First-principles data

ScCu4In (#216) by TM -> formation enthalpy -0.29 eV/atom
BePbPAs (I212121) by DFT-PBEsol -> DOS near EF (about ±0.2 eV) 0.049 states/eV per atom, arithmetic mean of the Voigt and Reuss shear moduli 38.16 GPa, Young's modulus (Voigt–Reuss–Hill average) 95.72 GPa, νH 0.254, longitudinal sound velocity vl (polycrystalline) 4.336 km/s, speed of sound (shear waves, polycrystal) 2.489 km/s
Sr2OIBr (#46), (100) in-plane biaxial strain of +1.5% by rev-vdW-DF2 -> calculated minimum direct energy gap 3.231 eV
MoPt3 (#59) by OFR2 -> DOS near EF (about ±0.2 eV) 0.694 states/eV per atom
Ta2ZnAl (I4/mmm) by DFT (LDA) -> DOS near EF (about ±0.2 eV) 0.482 states/eV per atom
SrCd2Ag3 (#191) by HSEsol -> calculated bandgap 0.00 eV
Ga4NAs2Sb (#121) by DFT-PBEsol -> V/N 20.3 Å³/atom
LaIn2O4I (P4/mmm) by MACE-MPA-0 (machine-learned potential) -> formation enthalpy -1.92 eV/atom